Q: What does DFT (r2SCAN) give for Sr3Pt7B2 (#166)?
A: The density of states at the Fermi level with spin-orbit coupling is 0.19 per eV per atom.

Task: estimate the DFT (r2SCAN) result for VIr2Pd (#40).
Answer: elastic stiffness C44 163 GPa, elastic stiffness C55 104 GPa and elastic stiffness C66 119 GPa

Task: estimate the DFT (r2SCAN) result for LaNiRhSbAs (#129).
Answer: absorptive part of the interband relative permittivity at 0.5 eV 39, absorptive part of the interband relative permittivity at 0.75 eV 51, absorptive part of the interband relative permittivity at 1 eV 37, absorptive part of the interband relative permittivity at 1.25 eV 25, absorptive part of the interband relative permittivity at 1.5 eV 19 and absorptive part of the interband relative permittivity at 2 eV 18

Task: estimate the r²SCAN+rVV10 result for Li2Pd(OH)6 (#147).
Answer: E(VB) − E(VB−1) 0.33 eV

Task: estimate the DFT (r2SCAN) result for Cu2PtAl (F-43m).
Answer: CIELAB lightness L* 82, redness (a*) 1, CIELAB b* (+ yellow, − blue) 11 and CIELAB chroma 11

Task: estimate the r²SCAN shifted to the HSE06 gap with spin–orbit coupling result for Bi3NbO7 (#2).
Answer: refractive index n (λ → ∞) 2.44, ε∞ 5.96, n(589 nm) 2.57, birefringence Δn at long wavelengths 0.048, birefringence value (Δn) at λ = 589 nm 0.056 and V-number 14

Q: What does r²SCAN shifted to the HSE06 gap with spin–orbit coupling give for Pb(N3)Br (Pnma)?
A: The optical absorption edge at 1 μm⁻¹ (direct transitions only) is 3.33 eV, the theoretical energy difference ΔE (absorption onset minus band gap) is 0.35 eV, the optical absorption edge at 10 μm⁻¹ (direct transitions only) is 3.38 eV, the direct contribution to the absorption coefficient at 589 nm is 0.00 per μm and the theoretical maximum power conversion efficiency of a 0.5 μm thick solar cell from direct absorption is 1.9 %.

Task: estimate the DFT (r2SCAN) result for Mg2GaAl (#123).
Answer: avg. Bader vol. (Mg) 6.7 Å3, avg. Bader vol. (Ga) 31.3 Å3 and avg. Bader vol. (Al) 29.4 Å3

Q: What does hybrid DFT (HSE06) give for Hg3Te2IBr (#12)?
A: The theoretical direct gap Eg^dir is 2.14 eV, the theoretical E_gap with SO coupling is 1.91 eV and the theoretical smallest direct gap including spin–orbit coupling (SOC) is 2.03 eV.

Task: estimate the DFT (r2SCAN) result for Y5RuRh4 (#123).
Answer: heat of formation -0.77 eV per atom

Q: What does DFT (r2SCAN) give for ZrTi3Mo2 (P4/mmm)?
A: The 400–700 nm absorption cross section per volume of a sphere in water in the small-particle limit is 13 μm²/μm³ and the 700–1350 nm absorption cross section per volume of a sphere in water in the small-particle limit is 4.2 μm²/μm³.

Q: What does DFT (r2SCAN) give for SrNb2V2O11 (#8)?
A: The average QTAIM charge of Sr is 1.70 e, the average QTAIM charge of Nb is 2.95 e, the average QTAIM charge of V is 2.28 e and the average QTAIM charge of O is -1.11 e.

Q: What does DFT (r2SCAN) give for Dy2Te4SO14 (#2)?
A: The shortest S–O bond length is 1.47 Å, the shortest Te–O bond length is 1.84 Å and the shortest Dy–O bond length is 2.16 Å.

Q: What does DFT (r2SCAN) give for olshanskyite (Ca2[B3O3(OH)6](OH)·3H2O)?
A: The elastic stiffness C45 is 0.8 GPa, the elastic stiffness C46 is -2.7 GPa and the elastic stiffness C56 is -3.4 GPa.

Task: estimate the DFT (r2SCAN) result for La3Ag4Al4 (#71).
Answer: CIELAB lightness L* 76, redness (a*) -1, CIELAB b* (+ yellow, − blue) 4 and CIELAB chroma 4

Q: What does DFT (r2SCAN) give for Zr2FeGe2 (P4/mbm)?
A: The Zr-4d N(EF) per eV per Zr atom is 0.35, the Fe-3d N(EF) per eV per Fe atom is 0.66, the Ge-4s N(EF) per eV per Ge atom is 0.005 and the Ge-4p N(EF) per eV per Ge atom is 0.078.

Q: What does DFT (r2SCAN) give for BaPdZn3 (Pm-3m)?
A: The EFG Vzz (Ba) is 0.00 ×10²¹ V/m², the EFG Vzz (Pd) is 0.00 ×10²¹ V/m², the EFG Vzz (Zn) is -12.7 ×10²¹ V/m², the EFG asymmetry parameter η at the Zn site is 0.00, the modulus of the zinc nuclear quadrupole coupling e²Qq/h is 37.5 MHz and the highest Zn NQR frequency is 11.3 MHz.

Task: estimate the DFT (r2SCAN) result for Gd6TcO12 (#148).
Answer: average electron effective mass 6.10 m_0

Q: What does r²SCAN+U give for SrInPuCl6 (#163)?
A: The E_above_hull is 53 meV per atom and the crystal density is 3.53 g/cm^3.

Task: estimate the DFT (r2SCAN) result for LiAuGa2S4 (#82).
Answer: E(VB) − E(VB−1) 0.02 eV

Q: What does DFT (r2SCAN) give for EuHg (#221)?
A: The avg. Bader vol. (Eu) is 22.2 Å3 and the avg. Bader vol. (Hg) is 35.2 Å3.

Task: estimate the DFT (r2SCAN) result for Li5NI2 (Immm).
Answer: heat of formation -0.94 eV per atom

Q: What does r²SCAN shifted to the HSE06 gap give for lithium metaplumbate (#15)?
A: The RI at 589 nm (along b) is 2.24, the n(589 nm) at 5° from the a axis is 2.26 and the n(589 nm) nearly ⊥ ab is 2.28.

Task: estimate the r²SCAN+U result for Rb3CeBr6 (#14).
Answer: E_VBM − E_VBM(opposite spin) 1.52 eV and opposite-spin conduction band edge above the CBM 0.86 eV

Q: What does DFT (r2SCAN) give for YAgIn3 (I4mm)?
A: The absorptive part of the interband relative permittivity at 0.5 eV is 54, the absorptive part of the interband relative permittivity at 0.75 eV is 48, the absorptive part of the interband relative permittivity at 1 eV is 34, the absorptive part of the interband relative permittivity at 1.25 eV is 27, the absorptive part of the interband relative permittivity at 1.5 eV is 36 and the absorptive part of the interband relative permittivity at 2 eV is 30.

Task: estimate the DFT (r2SCAN) result for W2RhPt6 (#12).
Answer: optical dielectric constant (real part, 633 nm) -6.7 and imaginary part of the dielectric function at 633 nm 33

Q: What does DFT (r2SCAN) give for RbOCN (Ima2)?
A: The E(VB) − E(VB−1) is 0.07 eV.

Q: What does DFT (r2SCAN) give for Pd3AgAu (#12)?
A: The avg. Bader vol. (Pd) is 15.5 Å3, the avg. Bader vol. (Ag) is 15.0 Å3 and the avg. Bader vol. (Au) is 17.6 Å3.

Q: What does hybrid DFT (HSE06) give for PuCl2 (P-3m1)?
A: The theoretical band gap in one spin channel is 5.81 eV.

Q: What does DFT (r2SCAN) give for CrPtB (#63)?
A: The chromium 3d occupation number per atom is 5.0, the occupied Cr 3d band center relative to the Fermi level is -2.61 eV, the platinum 5d occupation number per atom is 8.9, the occupied Pt 5d band center relative to the Fermi level is -3.70 eV, the boron 2p occupation number per atom is 2.6 and the occupied B 2p band center relative to the Fermi level is -5.36 eV.

Q: What does r²SCAN+rVV10 give for Hg2Ga2IBr (#26)?
A: The average QTAIM charge of Hg is -0.03 e, the average QTAIM charge of Ga is 0.57 e, the average QTAIM charge of I is -0.49 e and the average QTAIM charge of Br is -0.60 e.

Q: What does DFT (r2SCAN) give for LiBa3TcO6 (#15)?
A: The avg. Bader vol. (Li) is 3.7 Å3, the avg. Bader vol. (Ba) is 23.2 Å3, the avg. Bader vol. (Tc) is 9.6 Å3 and the avg. Bader vol. (O) is 14.8 Å3.